Simulation summary

[r2SCAN+rVV10] Na₂Pb₃S₄ (C2/m), (201̄) surface: surface energy = 0.33 J/m2
[r2SCAN meta-GGA] La₅Si₃ (P6₃/mcm), (101̄2) surface: surface energy = 0.81 J/m2
[r2SCAN+rVV10] MgZn₂Te₃ (Cc), (101) surface: surface energy = 0.44 J/m2
[r2SCAN meta-GGA] In₂AsTe (P4/mmm), (001) surface (remark: perhaps lowered by a distortion): surface energy = 0.21 J/m2
[r2SCAN meta-GGA] Ti₂ZnAl₃ (Cmmm), (131) surface: surface energy = 1.71 J/m2
[r2SCAN meta-GGA] SrRh₃P₂ (C2/m), (001) surface: surface energy = 1.24 J/m2
[r2SCAN meta-GGA] MnFe (Pmma), (011) surface (remark: perhaps lowered by a distortion): surface energy = 1.74 J/m2
[r2SCAN meta-GGA] double perovskite La₂NiPtO₆, (111) surface: surface energy = 1.46 J/m2